Calculated properties

When trigonal RuBiSbO<sub>6</sub> [P-31c] is calculated with DFT (r2SCAN), the highest spin moment in any atom-centred sphere is 1.13 μB. We ran DFT (r2SCAN) on orthorhombic SnCuPd<sub>14</sub> [Amm2] and found that its volume magnetization μ<sub>0M</sub> is 0.14 T and its degree of spin polarisation at the Fermi energy is -51 %.